First-principles data

r2SCAN+rVV10 predicts that filled skutterudite LaOs4Sb12 has a density of 9.65 g/cm³, an energy above competing phases of -32 meV/atom, a cohesive energy of 4.51 eV/atom and a states at Fermi level of 0.56 per eV per atom. r2SCAN gives Dy4Ga12Ni [Im-3m] a volume of 18.1 Å³ per atom. HSE06+D3 predicts that CdNa2S4Sn [I-4] has a volume of 25.1 Å³ per atom. HSE06+D3 predicts that Ga4Sb2SnTe [I-4] has a net moment of 0.00 μB per atom. HSE06 predicts that GaN2Sc [Pna21] has a calculated least direct gap of 4.57 eV, a calculated band gap with spin-orbit coupling of 4.55 eV, a density of 4.65 g/cm³ and an energy above competing phases of 186 meV/atom. r2SCAN+rVV10 gives Ra11Sb10 [Immm] a volume of 42.5 Å³ per atom. r2SCAN predicts that Au2Mg7Pt2 [I4/mmm] has a bulk modulus of 81 GPa. r2SCAN predicts that Ni3RhSi8 [Pm-3m] has an energy of formation of -0.41 eV per atom. r2SCAN gives Cu2HfSn [P63/mmc] a calculated band gap of 0.00 eV. r2SCAN gives beta-Mn-type Al2CMo3 a volume of 13.4 Å³ per atom. r2SCAN, with PBEsol+U's ε∞ predicts that Y3U2O10 [C2/m] has a highest vibration at Γ, with the longitudinal shift of 935 cm⁻¹. HSE06 gives Pb6SiO8 [F-43m] a calculated band gap of 3.01 eV.